Simulation summary

At the r²SCAN level, Hf4C2S (R-3m, No. 166) shows a Hf 5d PDOS per atom integrated over occupied states of 2.9, an occupied Hf 5d band centre relative to EF of -3.35 eV, a C 2p PDOS per atom integrated over occupied states of 3.4, an occupied C 2p band centre relative to EF of -3.86 eV, a S 3p PDOS per atom integrated over occupied states of 4.7 and an occupied S 3p band centre relative to EF of -5.68 eV.

At the r²SCAN level, U(BH4)3 (Fm-3c, No. 226) shows a H 1s PDOS per atom integrated over occupied states of 0.9 and a band center ε_1s − E_VBM of occupied H states of -6.00 eV.

At the r²SCAN level, LiNiPaS3 (P21/m, No. 11) shows a Ni 3d PDOS per atom integrated over occupied states of 8.8, a band center ε_3d − E_VBM of occupied Ni states of -1.75 eV, a Pa 6d PDOS per atom integrated over occupied states of 2.8, a Pa 5f PDOS per atom integrated over occupied states of 1.7, a band center ε_5f − E_VBM of occupied Pa states of -2.12 eV and a S 3p PDOS per atom integrated over occupied states of 4.5.

According to r2SCAN+rVV10, GaTh4Se3 (Pm-3m, No. 221) has a Th 5f PDOS per atom integrated over occupied states of 0.5, an occupied Th 5f band centre relative to EF of -1.81 eV, a Se 4p PDOS per atom integrated over occupied states of 4.2 and an occupied Se 4p band centre relative to EF of -5.00 eV.

At the r²SCAN level, Y5Pt2Ge5 (C2/m, No. 12) shows a Ge 4p PDOS per atom integrated over occupied states of 3.0 and an occupied Ge 4p band centre relative to EF of -2.54 eV.

According to r2SCAN+U, Ca3EuMn2O8 (P4mm, No. 99) has an O 2p PDOS per atom integrated over occupied states of 5.1 and an occupied O 2p band centre relative to EF of -3.68 eV.

According to r²SCAN, CaAg4Al (Cmmm) has an Ag 4d PDOS per atom integrated over occupied states of 9.8, an occupied Ag 4d band centre relative to EF of -5.17 eV, an Al 3p PDOS per atom integrated over occupied states of 2.9 and an occupied Al 3p band centre relative to EF of -2.76 eV.

According to r²SCAN, Y4RhAg3 (P4/mmm, No. 123) has an Y 4d PDOS per atom integrated over occupied states of 2.1, an occupied Y 4d band centre relative to EF of -2.02 eV, a Rh 4d PDOS per atom integrated over occupied states of 8.4, an occupied Rh 4d band centre relative to EF of -2.36 eV, an Ag 4d PDOS per atom integrated over occupied states of 9.7 and an occupied Ag 4d band centre relative to EF of -5.28 eV.